Li12Ge2S5 (R-3m, No. 166), (01-12) slab by r2SCAN => specific surface energy 0.6 J/m2
Ca10(O2)(PO4)6 (P-3, No. 147), (01-11) slab by r2SCAN => specific surface energy 1.0 J/m2
TiW3C4 (R-3m, No. 166), (10-14) slab by r2SCAN => specific surface energy 2.7 J/m2
Na5In2Ga3O10 (C2/m, No. 12), (131) slab by r2SCAN => specific surface energy 0.9 J/m2
Ti2W (P-3m1), (10-10) surface by r2SCAN => specific surface energy 2.3 J/m2
Mn3Ga4 (C2/m, No. 12), (101) slab by r2SCAN => specific surface energy 1.1 J/m2
Sr2P7I (P2_13, No. 198), (110) slab by r2SCAN (remark: perhaps lowered by a distortion) => specific surface energy 0.3 J/m2
Na4In2Te3 (R-3m), (01-18) surface by r²SCAN+rVV10 => specific surface energy 0.3 J/m2
ZrTe4 (P4/mcc), (110) surface by r²SCAN+rVV10 => specific surface energy 0.3 J/m2
zinc silicon arsenide (P-4m2, No. 115), (112) slab by r2SCAN => specific surface energy 0.7 J/m2
K3Ca12Bi4Se3I3Br6 (Pm-3n), (210) surface by r2SCAN => specific surface energy 0.4 J/m2
TiWN2 (R3m, No. 160), (01-12) slab by r2SCAN => specific surface energy 1.9 J/m2
ordered ScTe0.5S0.5 (R3m, No. 160), (01-12) slab by r²SCAN+rVV10 => specific surface energy 1.0 J/m2
Mg2CdTe3 (P42/mmc), (112) surface by r²SCAN+rVV10 => specific surface energy 0.2 J/m2
PtIn (C2/m, No. 12), (100) slab by r2SCAN => specific surface energy 1.0 J/m2
r-boron nitride, (11-26) slab by r²SCAN+D4 => specific surface energy 3.2 J/m2